Computed values

Calculations on BN in Fmm2 (+1.8% shear strain between [001] and [010]) with LDA yield a lowest zone-center optical phonon frequency (negative if imaginary) of 730.4 1/cm.
Calculations on InGa5As6 in P31m (-3% uniaxial strain along [11-20]) with PBEsol yield a lowest zone-center optical phonon frequency (negative if imaginary) of 48.47 1/cm.
With PBEsol, we obtain for MgIrGa in I4mm (-1% biaxial strain in the (001) plane) a lowest zone-center optical phonon frequency (negative if imaginary) of 173.5 1/cm.
Calculations on Pb3SnS4 in R-3m with PET-MAD-S 1.6 (machine-learned potential) yield a lowest zone-center optical phonon frequency (negative if imaginary) of 24.26 1/cm.
Calculations on ZnO in P63mc with r2SCAN yield a lowest zone-center optical phonon frequency (negative if imaginary) of 48.44 1/cm.
With PBEsol, we obtain for SrMgAg5 in I-4m2 (+1.5% uniaxial strain along [001]) a lowest zone-center optical phonon frequency (negative if imaginary) of 65.02 1/cm.
With r2SCAN, we obtain for LaRu2Si2N in I4/mmm (-1.5% uniaxial strain along [110]) a lowest zone-center optical phonon frequency (negative if imaginary) of 76.94 1/cm.
With PBEsol, we obtain for SnGeSTe in Pm (-0.5% biaxial strain in the (100) plane) a lowest zone-center optical phonon frequency (negative if imaginary) of 52.95 1/cm.
Calculations on Ga2Al5As2Sb5 in R3m (+1.2% uniaxial strain along [0001]) with HSE06 yield a lowest zone-center optical phonon frequency (negative if imaginary) of 31.43 1/cm.
Calculations on Al2CO in R-3m (+2% biaxial strain in the (11-20) plane) with PBEsol yield a lowest zone-center optical phonon frequency (negative if imaginary) of 138.9 1/cm.
Calculations on BaPdAs2 in Cmcm with PBEsol yield a lowest zone-center optical phonon frequency (negative if imaginary) of 67.83 1/cm.
With r2SCAN, we obtain for K2PtS2 in Cmc21 a lowest zone-center optical phonon frequency (negative if imaginary) of 21.40 1/cm, a relative permittivity εr (electronic contribution, averaged over directions) of 4.848 and a polarization-averaged long-wavelength refractive index of 2.202.
With r2SCAN, we obtain for CeFeGe3 in I4mm (at 2.5 GPa) a lowest zone-center optical phonon frequency (negative if imaginary) of 105.7 1/cm.
With HSE06, we obtain for CaIn2O4 in Fd-3m (-3.6% biaxial strain in the (001) plane, other dimensions held) a lowest zone-center optical phonon frequency (negative if imaginary) of 85.12 1/cm.
With PET-OMat-S (machine-learned potential), we obtain for IrPd2Al4 in Cmmm a lowest zone-center optical phonon frequency (negative if imaginary) of 106.4 1/cm.
With PBEsol, we obtain for Ti2CrN in R-3m (on the lattice of Zr2CrN) a lowest zone-center optical phonon frequency (negative if imaginary) of 82.13 1/cm.